Simulation summary

## monoclinic Ge1 O6 Si2 in C2
r2SCAN meta-GGA results
mixing energy relative to SiO2 and GeO2 in the P3221 structure: 9.273 meV atom⁻¹